Computed values

r²SCAN run on tetragonal ZnMg2N2 [P-4m2] finished: total magnetic moment per atom = 0.0 Bohr magnetons per atom
r2SCAN+U run on orthorhombic MnNa2Cl4 [Pbam] (remark: the magnetic order is undecided) finished: total magnetic moment per atom = 0.0 Bohr magnetons per atom